r2SCAN run on URb2Br6 [Fm-3m], biaxially strained by +4.5% in the (001) plane finished: volume = 38.4 Å³/atom
r2SCAN run on W4CoAl3 [Cm], on the lattice of Ti4CoAl3 finished: magnetic moment = 0.25 μB/atom
r2SCAN+rVV10 run on 3R-tantalum disulfide [R3m], biaxially strained by +0.5% in the (0001) plane finished: calculated band gap = 0.00 eV
r2SCAN run on BiSc5Se4 [Immm], biaxially strained by +0.5% in the (001) plane finished: longest distance from Bi to its first shell of neighbours = 2.941 Å, strain normal to the (001) plane = -0.399 %
r2SCAN run on Co3ZrHf2 [P4/mmm] (remark: doubtful) finished: lowest optical phonon at the zone centre (negative if imaginary) = 74.41 cm⁻¹
TPSS run on TiFe4Si3 [P4/mmm], biaxially strained by +2% in the (001) plane finished: density of states within about 0.2 eV of the Fermi level = 0.175 states/eV per atom
PBEsol run on MoSn2O6 [P42/mnm] finished: magnetic moment = 0.09 μB/atom
HSE06 run on NiRuCoSi6 [P3m1] finished: density of states within about 0.2 eV of the Fermi level = 0.254 states/eV per atom